The Si(B)-Si(B) associate in hexagonal BN (at the measured lattice, charge +1, spin 1/2, about C1 symmetry, nucleus: N with 1 B at 1.43 Å and 2 Si at 1.65 to 1.71 Å, 1.71 Å from the atom with the most spin) was studied in r²SCAN on HSE06 geometries (remark: in a test radical the isotropic part was over 25% off the all-electron value), where its isotropic ¹⁴N hyperfine coupling a equals 22.5 MHz and its axial ¹⁴N hyperfine coupling b (A∥ = a + 2b) equals 4.19 MHz.